MACE-MPA-0 (machine-learned potential) gives ordered Ti0.75Hf0.25Al2 (space group P3m1, No. 156) an elastic constant C44 of 71.48 GPa, a Poisson's ratio (Voigt–Reuss–Hill average) of 0.264, a longitudinal sound velocity vl (polycrystalline) of 7.335 km s⁻¹, a transverse elastic wave velocity in the polycrystal of 4.157 km s⁻¹ and a θD from the mean sound velocity of 541.3 K. HSE06 gives IrRhCdIn (space group F-43m, No. 216) an elastic constant C44 of 105.4 GPa, a Poisson's ratio (Voigt–Reuss–Hill average) of 0.311, a longitudinal sound velocity vl (polycrystalline) of 4.607 km s⁻¹, a transverse elastic wave velocity in the polycrystal of 2.415 km s⁻¹ and a θD from the mean sound velocity of 316.8 K. PET-OMat-S (machine-learned potential) gives RbLiTe (space group P4/nmm, No. 129) an elastic constant C44 of 8.48 GPa, a Poisson's ratio (Voigt–Reuss–Hill average) of 0.251, a longitudinal sound velocity vl (polycrystalline) of 2.928 km s⁻¹, a transverse elastic wave velocity in the polycrystal of 1.688 km s⁻¹ and a θD from the mean sound velocity of 174.1 K. PET-MAD-S 1.6 (machine-learned potential) gives ScVB4 (space group P6/mmm, No. 191) an elastic constant C44 of 191.5 GPa, a Poisson's ratio (Voigt–Reuss–Hill average) of 0.101, a longitudinal sound velocity vl (polycrystalline) of 10.02 km s⁻¹, a transverse elastic wave velocity in the polycrystal of 6.675 km s⁻¹ and a θD from the mean sound velocity of 1052 K. PET-OMat-S (machine-learned potential) predicts that Pt3Cd (space group P-6m2, No. 187) has an elastic constant C44 of 31.10 GPa, a Poisson's ratio (Voigt–Reuss–Hill average) of 0.396, a longitudinal sound velocity vl (polycrystalline) of 3.697 km s⁻¹, a transverse elastic wave velocity in the polycrystal of 1.532 km s⁻¹ and a θD from the mean sound velocity of 202.8 K. BEEF-vdW gives NbCoSi (space group F-43m) an elastic constant C44 of 105.9 GPa, a Poisson's ratio (Voigt–Reuss–Hill average) of 0.267, a longitudinal sound velocity vl (polycrystalline) of 7.010 km s⁻¹, a transverse elastic wave velocity in the polycrystal of 3.952 km s⁻¹ and a θD from the mean sound velocity of 532.2 K. PET-OMAD-S+D3(BJ) (machine-learned potential) predicts that Au3VSSe3 (space group R3m, No. 160) has an elastic constant C44 of 22.44 GPa, a Poisson's ratio (Voigt–Reuss–Hill average) of 0.304, a longitudinal sound velocity vl (polycrystalline) of 2.883 km s⁻¹, a transverse elastic wave velocity in the polycrystal of 1.529 km s⁻¹ and a θD from the mean sound velocity of 175.3 K. SevenNet-l3i5 (machine-learned potential) gives SrIrGa3 (space group I4mm) an elastic constant C44 of 13.67 GPa, a Poisson's ratio (Voigt–Reuss–Hill average) of 0.386, a longitudinal sound velocity vl (polycrystalline) of 3.197 km s⁻¹, a transverse elastic wave velocity in the polycrystal of 1.378 km s⁻¹ and a θD from the mean sound velocity of 166.7 K.